r²SCAN run on La6Sn2Si [Amm2], (011) surface, ending in Sn over La finished: workfunction = 3.29 eV
r²SCAN run on L21 ScPd2Al, (100) surface plane, terminated by 2 Pd over ScAl finished: workfunction = 4.65 eV
r²SCAN run on Sc3InO [Pm-3m, cubic], (111) surface plane, terminated by half a plane of O over Sc3In finished: workfunction = 4.04 eV
r2SCAN+rVV10 run on Ba5P5I3 [C2/m, monoclinic], (100) surface plane, terminated by I over P finished: workfunction = 4.05 eV
r²SCAN run on Fe2AlO4 spinel [Fd-3m, cubic], (110) surface plane, terminated by half a plane of FeO2 over FeAlO2 finished: workfunction = 5.06 eV
r²SCAN run on delta-Ti3Hg [Pm-3m, cubic], (110) surface plane, terminated by TiHg over 2 Ti finished: workfunction = 3.85 eV
r²SCAN run on Pr3Tl5 [Cmcm, orthorhombic], (001) surface plane, terminated by PrTl3 over Tl finished: workfunction = 3.61 eV
r²SCAN run on Pd16S7 [I-43m, cubic], (111) surface plane, terminated by 3 Pd over 3 S and 9 Pd finished: workfunction = 5.11 eV
r²SCAN run on Gd2Cu2Cd [P4/mbm, tetragonal], (100) surface plane, terminated by Gd over Cu finished: workfunction = 3.19 eV
r²SCAN run on CoAsS [Pca21], (001) surface, ending in As over Co finished: workfunction = 5.04 eV
r²SCAN run on Nb5Mn3 [P4/mmm, tetragonal], (001) surface plane, terminated by Nb over Mn, Nb, Nb, Mn, Nb and Mn finished: workfunction = 4.24 eV
r²SCAN run on Zr6FeTe2 [P-62m, hexagonal], (21-30) surface plane, terminated by Zr over Te, 2 Zr and Fe finished: workfunction = 3.20 eV
r²SCAN run on Sr2ZnRuO6 [C2/m, monoclinic], (20-1) surface plane, terminated by SrO2 over O finished: workfunction = 4.52 eV
r²SCAN run on Mo3Pd2N [P4_132, cubic], (111) surface plane, terminated by Pd over 3 Pd finished: workfunction = 4.42 eV
r²SCAN run on molybdenum dinitride [P6_3/mmc, hexagonal], (10-10) surface plane, terminated by Mo over 4 N finished: workfunction = 4.04 eV
r²SCAN run on SrMnRuAs2 [I-4m2], (101) surface, ending in As over Ru finished: workfunction = 4.34 eV
r²SCAN run on AuGaO2 [R-3m, rhombohedral], (01-15) surface plane, terminated by half a plane of Au over O finished: workfunction = 5.15 eV
r²SCAN run on Hf2NiP [P21/m], (10-1) surface, ending in NiP over 2 Hf finished: workfunction = 4.15 eV
r²SCAN run on SrPdIn2 [Cmcm, orthorhombic], (100) surface plane, terminated by SrPdIn2 over SrPdIn2 finished: workfunction = 3.56 eV
r²SCAN run on TiFe4Sn [F-43m], (100) surface, ending in 2 Fe over Ti finished: workfunction = 4.15 eV
r²SCAN run on HfNi5 [F-43m], (100) surface, ending in Ni over 2 Ni finished: workfunction = 4.68 eV
r²SCAN run on Pr2Pd2In [P4/mbm, tetragonal], (100) surface plane, terminated by half a plane of In over Pd finished: workfunction = 3.70 eV
r²SCAN run on Ca4ScZn5 [P4/mmm], (100) surface, ending in 5 Zn over Ca4Sc finished: workfunction = 3.87 eV
r²SCAN run on YScNi2Al [Imm2, orthorhombic], (011) surface plane, terminated by Y over Ni finished: workfunction = 2.85 eV
r²SCAN run on Ba2PdPtIn4 [Amm2, orthorhombic], (100) surface plane, terminated by half a plane of In over BaPd finished: workfunction = 3.35 eV
r2SCAN+rVV10 run on LaScSb [I4/mmm], (001) surface, ending in La over Sb finished: workfunction = 2.34 eV
r²SCAN run on Dy2Ni3B6 [Cmmm, orthorhombic], (010) surface plane, terminated by half a plane of Dy over Dy finished: workfunction = 2.94 eV
r²SCAN run on Ti8CN4 [R-3m, rhombohedral], (10-11) surface plane, terminated by half a plane of N over 4 Ti finished: workfunction = 4.77 eV
r²SCAN run on Sc4SeS3 [Cmmm], (110) surface, ending in half a plane of SeS over 2 Sc finished: workfunction = 4.63 eV
r²SCAN run on CaAgAs [P-62m, hexagonal], (11-20) surface plane, terminated by Ag over 2 Ag finished: workfunction = 4.11 eV
r²SCAN run on TiIrSi [Pnma], (210) surface, ending in Si over Ti finished: workfunction = 4.65 eV
r²SCAN run on Sc4RhPt2Zn [R-3m, rhombohedral], (0001) surface plane, terminated by Zn over Sc finished: workfunction = 4.00 eV